Calculated properties

When TiTaGe2As2 (space group P4mm) is calculated with r2SCAN, the worst-axis resistivity scaling figure of merit ρ0 × λ is 71.0 ×10⁻¹⁶ Ω m².
We ran r2SCAN on CsCd(SCN)3 (space group P2_1/c) and found that its bandgap (r2SCAN, SOC not included) is 3.51 eV.
We ran r2SCAN+U on FeSnSbO6 (space group P-31c) and found that its 5s orbital population per Sb atom (occupied states) is 0.7, its barycentre of the filled part of the Sb 5s band referenced to the valence band edge Ev is -8.02 eV, its 5p orbital population per Sb atom (occupied states) is 1.0, its barycentre of the filled part of the Sb 5p band referenced to the valence band edge Ev is -4.49 eV, its 2p orbital population per O atom (occupied states) is 5.1 and its barycentre of the filled part of the O 2p band referenced to the valence band edge Ev is -2.48 eV.
We ran r2SCAN on BaLaIn2Sn2 (space group P-3m1) and found that its colour parameter L* is 74, its colour parameter a* is 0.00, its yellowness (b*) is -1 and its metric chroma C*ab is 1.